Computed values

amorphous InGaZnO$_{4}$ with a low mass density of 5.53 g cm⁻³, In atom (bonded to 5 O; 3.75 Å from the defect) at an O vacancy (charge 0; the missing O was bonded to 1 In and 2 Ga; nearest metals Ga at 1.5 Å, In at 1.7 Å, Ga at 2.5 Å, Zn at 3.3 Å and In at 3.4 Å) / r2SCAN (remark: such values missed their lab check, which had only other elements; a learned potential made the glass) / C_Q(¹¹⁵In) -196 MHz / asymmetry η$_{Q}$ of the quadrupole coupling tensor 0.29